Simulation summary

Pt(100)/ZrPtGe(100) by r2SCAN+rVV10 => work of separation 5.51 J/m², shortest distance across 2.50 Å, contact potential 2.15 eV
BiOCl(001)/BaTe₃(001) by r2SCAN+rVV10 => work of separation 0.206 J/m², shortest distance across 3.57 Å, interface dipole 0.291 eV
NaF(100)/PbS(100), coincidence cell 2 by r2SCAN+rVV10 => work of separation 0.305 J/m², shortest distance across 2.89 Å, interface dipole -0.444 eV
Ca₃Hf₂O₇ (Cmc2₁, orthorhombic) by DFT-r2SCAN => density 6.13 g/cm³, energy above competing phases 20 meV/atom, cohesive energy 6.80 eV/atom